DFT results

| Compound | Space group | Theory | Electron effective mass [electron masses] |
|---|---|---|---|
| AgSO3 | P21/c | r²SCAN | 1.30 |
| Be2MgBaCl8 | R-3 | r²SCAN | 0.75 |
| VTl3NaCl6 | R-3m | r2SCAN+U+rVV10 | 0.63 |
| Ba2ErSbO6 | Fm-3m | r²SCAN | 0.41 |